With r2SCAN, we obtain for cubic InHf3B(100) in Pm-3m (HfIn-terminated, with Hf2B beneath) a work function of 3.43 eV.
With r2SCAN, we obtain for rhombohedral RhFeTi2Sb2(0001) in R3m (Ti-terminated, with Rh beneath) a work function of 3.56 eV.
With r2SCAN, we obtain for L12 Co3Ti(110) (terminated by 2 Co, with TiCo beneath) a work function of 4.63 eV.
With r2SCAN, we obtain for tetragonal Pt2SrGe2(001) in P4/nmm (Ge-terminated, with 2 Pt beneath) a work function of 4.66 eV.
Calculations on rhombohedral SiB6(10-11) in R-3m (Si-terminated, with B beneath) with r2SCAN yield a work function of 4.24 eV.
With r2SCAN, we obtain for gamma-Ni31Si12(10-11) (terminated by Ni (out of NiSi), with Si beneath) a work function of 4.81 eV.
With r2SCAN, we obtain for tetragonal NiCo4(110) in I4/m (Ni-terminated, with Co beneath) a work function of 4.42 eV.
With r2SCAN, we obtain for the (001) surface of Sr2MgReO6 in I4/m (ending in Sr2O2 over MgReO4) a work function of 2.37 eV.
With r2SCAN, we obtain for the (10-10) surface of C14 TiZn2 in P63/mmc (ending in half a plane of Zn over 2 Zn and Ti2Zn) a work function of 4.41 eV.
With r2SCAN, we obtain for cubic InCu4Mg(110) in F-43m (terminated by 2 Cu, with MgCu2In beneath) a work function of 4.17 eV.
With r2SCAN, we obtain for the (001) surface of BaCaCoN2 in C2/m (ending in Ba over N) (remark: The ionisation energy lies outside the usual range, so it may be wrong) a work function of 1.72 eV.
With r2SCAN, we obtain for monoclinic ZnPtPd(10-1) in Pm (Zn-terminated, with Pd, Zn and Pt beneath) a work function of 4.54 eV.
With r2SCAN, we obtain for hexagonal La5Si3O13(10-11) in P63/m (terminated by a half layer of O, with La, O, a half layer of O and LaSiO beneath) a work function of 2.87 eV.
With r2SCAN, we obtain for monoclinic Au4MgY(20-1) in C2/m (YAu2-terminated, with MgAu2 beneath) a work function of 3.95 eV.
Calculations on tetragonal SnLa3O2(001) in I4/mmm (LaSn-terminated, with O beneath) with r2SCAN yield a work function of 3.05 eV.
With r²SCAN+rVV10, we obtain for the (101) surface of Ca8Sb5Te in I-4 (ending in Sb over Ca and Te) a work function of 4.26 eV.